With PBEsol, we obtain for the iridium aluminum oxide IrAlO4 in I41md, no. 109 (2.5 GPa) a density of states within about 0.4 eV of the Fermi level of 0.327 states/eV per atom.
With rev-vdW-DF2, we obtain for TiHfZrTaSe8 in Cm (at 4 GPa) a density of states within about 0.4 eV of the Fermi level of 0.358 states/eV per atom.